Calculated properties

Cs<sub>2</sub>Pb<sub>2</sub>Cl<sub>3</sub>Br<sub>3</sub> (space group Pmmm) was studied in PET-OMAD-S (machine-learned potential), where its formation energy from the elements equals -1.46 eV/atom. Within LDA, Ge<sub>3</sub>C (space group P-3m1) is found to have a formation energy from the elements of 1.04 eV/atom.